First-principles data

PdSi (No. 62), freestanding (010) thin film (t = 0.69 nm), thickness of 4 atomic planes
functional: RPBE on rescaled r2SCAN geometries
remark: not checked against measurements
E − E_bulk per atom at 0 K: 0.308 eV atom⁻¹
(E − E_bulk)/A at 0 K (A the nominal surface area): 1.13 J m-2

TiAl (No. 123), unsupported nanowire of diameter 1.28 nm with its axis along [100], made, Miller indices of the 4-atom cell, 32 atoms per periodic unit, composition Al₁₆Ti₁₆
functional: DFT (r2SCAN)
remark: not checked against measurements; magnetic here, unlike the bulk, perhaps spuriously
E − E_bulk per atom at 0 K: 0.681 eV atom⁻¹
(E − E_bulk)/A at 0 K (A the nominal surface area): 2.18 J m-2

Pt2Si (I4/mmm), free-standing 0.63 nm diameter [001] nanowire, 12 atoms per repeat, as Pt8Si4
functional: RPBE on rescaled r2SCAN geometries
remark: not checked against measurements
E − E_bulk per atom at 0 K: 0.923 eV atom⁻¹
(E − E_bulk)/A at 0 K (A the nominal surface area): 1.47 J m-2

OsAl (No. 221), unsupported nanowire of diameter 0.57 nm with its axis along [110], made, 8 atoms per unit cell, composition Al₄Os₄
functional: PBEsol on rescaled r2SCAN geometries
remark: not checked against measurements; partly reconstructed from the ideal cut
E − E_bulk per atom at 0 K: 1.654 eV atom⁻¹
(E − E_bulk)/A at 0 K (A the nominal surface area): 2.80 J m-2

Re (No. 194), freestanding (101̄1) thin film (t = 1.9 nm), 18 atomic layers, Re termination top and bottom, bulk-truncated d12 = 0.35 Å
functional: RPBE on rescaled r2SCAN geometries
remark: not checked against measurements
E − E_bulk per atom at 0 K: 0.309 eV atom⁻¹
(E − E_bulk)/A at 0 K (A the nominal surface area): 3.13 J m-2

Mo₃Si (No. 223), freestanding (100) thin film (t = 0.18 nm), 1 atomic plane(s), mixed Mo-Si plane exposed top and bottom
functional: PBEsol on rescaled r2SCAN geometries
remark: not checked against measurements; partly reconstructed from the ideal cut
energy per atom relative to the bulk crystal at 0 K (excess atoms referenced to diamond-structure Si): 2.824 eV atom⁻¹
excess energy per unit nominal surface area at 0 K with diamond-structure silicon as the reference for surplus atoms: 2.87 J m-2

WSi₂ (No. 139), freestanding (110) thin film (t = 4.09 nm), thickness of 18 atomic planes
functional: PBEsol on rescaled r2SCAN geometries
remark: not checked against measurements
E − E_bulk per atom at 0 K: 0.105 eV atom⁻¹
(E − E_bulk)/A at 0 K (A the nominal surface area): 2.56 J m-2

Ta2N (P-3m1), free-standing 0.65 nm diameter [0001] nanowire, 12 atoms per repeat, as Ta8N4
functional: RPBE on rescaled r2SCAN geometries
remark: not checked against measurements
E − E_bulk per atom at 0 K: 1.334 eV atom⁻¹
(E − E_bulk)/A at 0 K (A the nominal surface area): 2.54 J m-2

Cu₂Al₃ (No. 164), freestanding (0001) thin film (t = 1 nm), 10 atomic planes, both surfaces ending in Al 0.95 Å above the adjacent Cu plane as cut
functional: PBEsol on rescaled r2SCAN geometries
remark: not checked against measurements
E − E_bulk per atom at 0 K: 0.248 eV atom⁻¹
(E − E_bulk)/A at 0 K (A the nominal surface area): 1.37 J m-2

HfN (Fm-3m), free-standing 0.43 nm diameter [111] nanowire, 10 atoms per repeat, as Hf5N5
functional: DFT (r2SCAN)
remark: not checked against measurements; magnetic here, unlike the bulk, perhaps spuriously; not relaxed again in its lowest spin state
E − E_bulk per atom at 0 K: 1.961 eV atom⁻¹
(E − E_bulk)/A at 0 K (A the nominal surface area): 2.97 J m-2

Ni₂Al₃ (No. 164), unsupported nanowire of diameter 0.74 nm with its axis along [101̄0], made, 22 atoms per unit cell, composition Al₁₄Ni₈
functional: RPBE on rescaled r2SCAN geometries
remark: not checked against measurements; partly reconstructed from the ideal cut; a lower structure may have been missed
formation energy per atom relative to the bulk compound at 0 K (chemical potential of excess atoms taken from aluminum metal): 0.735 eV atom⁻¹
0 K surface excess energy per nominal area with a metallic Al reservoir for off-stoichiometric atoms: 1.56 J m-2

Al₃Ir (No. 194), unsupported nanowire of diameter 0.63 nm with its axis along [0001], made, 16 atoms per unit cell, composition Al₁₂Ir₄
functional: PBEsol on rescaled r2SCAN geometries
remark: not checked against measurements; partly reconstructed from the ideal cut
E − E_bulk per atom at 0 K: 1.087 eV atom⁻¹
(E − E_bulk)/A at 0 K (A the nominal surface area): 1.81 J m-2

Ru₂Al₃ (No. 139), freestanding (101) thin film (t = 1.86 nm), 31 atomic planes, both surfaces truncated at the Al plane 0.58 Å above the next Al plane
functional: DFT (r2SCAN)
remark: not checked against measurements
formation energy per atom relative to the bulk compound at 0 K (chemical potential of excess atoms taken from aluminum metal): 0.165 eV atom⁻¹
0 K surface excess energy per nominal area with a metallic Al reservoir for off-stoichiometric atoms: 1.82 J m-2

Ta₂Si (No. 140), freestanding (110) thin film (t = 1.16 nm), 11 atomic planes, both surfaces ending in Ta 0.75 Å above the adjacent Si plane as cut
functional: PBEsol on rescaled r2SCAN geometries
remark: not checked against measurements
energy per atom relative to the bulk crystal at 0 K (excess atoms referenced to diamond-structure Si): 0.366 eV atom⁻¹
excess energy per unit nominal surface area at 0 K with diamond-structure silicon as the reference for surplus atoms: 2.15 J m-2

TaSi₂ (No. 180), unsupported nanowire of diameter 0.45 nm with its axis along [101̄0], made, 9 atoms per unit cell, composition Ta₃Si₆
functional: DFT (r2SCAN)
remark: not checked against measurements; partly reconstructed from the ideal cut
E − E_bulk per atom at 0 K: 1.761 eV atom⁻¹
(E − E_bulk)/A at 0 K (A the nominal surface area): 2.18 J m-2

ScAl (No. 221), freestanding (110) thin film (t = 1.91 nm), thickness of 8 atomic planes
functional: PBEsol on rescaled r2SCAN geometries
remark: not checked against measurements
E − E_bulk per atom at 0 K: 0.178 eV atom⁻¹
(E − E_bulk)/A at 0 K (A the nominal surface area): 1.44 J m-2